Calculated properties

r²SCAN gives substitutional Sb on Si sites at the MoSi2(110)/TiN(111) interface (tetragonal MoSi2, N-terminated TiN) (areal solute density 1/0.71 nm⁻², commensurate 4:9 surface cells, θ = 0.1°, ε(TiN) = 0.9%, 0.6%) (remark: not checked against measurements; an idealized interface, with no sites tried inside the TiN; the fracture surfaces are metastable) a ΔE_FS of a substitutional solute, bulk MoSi2 site to MoSi2 fracture surface (negative if bound) of -3.22 eV.
r²SCAN predicts that Al in place of Si at the coincidence heterointerface of tetragonal MoSi2(110) and pure Ru(0001) (one solute per 1.24 nm² of interface, lattice-matched at 7:19 surface cells with a 4.2° twist, mismatch strain of 1.6% and 1.3% taken up by Ru) (remark: not checked against measurements; an idealized interface, with no sites tried inside the Ru; the conductor would break within itself first) has a free-surface segregation energy from a substitutional site in bulk MoSi2, solute on the Ru fracture surface (negative if bound) of 0.42 eV.